HgEu in Pm-3m | DFT (r2SCAN) | calculated band gap 0.0 eV
AlCo4Ti5 in P4/mmm, biaxial ε∥ = -1%, (110) plane | EAM (force field) (remark: doubtful: it relaxed to a cell whose proportions differ from the given one's by over 8%) | energy relative to the unstrained cell 1.584 meV/atom | mean in-plane stress, positive in tension -1.755 GPa